We ran rVV10 on a sheet of SrS2O6 in R3 (4 layers) and found that its cleavage energy is 0.1 J/m².